compound, symmetry, system, theory, a [Å], unit cell dimension c [Å], crystallographic density Dx [g/cm3], mean nearest-neighbor separation [Å], shortest center-to-vertex distance in the Se coordination polyhedron [Å], maximum distance from Se to its first-shell neighbors [Å]
HfReS₂Se₂, P6̄m2, +2.4% biaxial strain parallel to (0001), PBE+D3(BJ), 3.508, 12.07, 7.574, 2.554, 2.655, 2.655